First-principles data

When a Ga atom (neighbours O at 1.82, 1.82, 1.85 and 1.91 Å; nearest metal In at 2.99 Å; 2.52 Å from the defect) at interstitial H (charge +1; as a hydroxyl; nearest metals Zn at 2.4 Å, Ga at 2.5 Å, Ga at 2.5 Å, In at 2.6 Å and In at 3.0 Å) in low-density a-InGaZnO4 (ρ = 5.53 g/cm³) is calculated with HSE06 on r2SCAN geometries (remark: such values missed their lab check; a learned potential made the glass; the sign means little, as η is near 1), the quadrupole coupling C_Q of ⁷¹Ga is 20.1 MHz and the field-gradient asymmetry η is 0.89.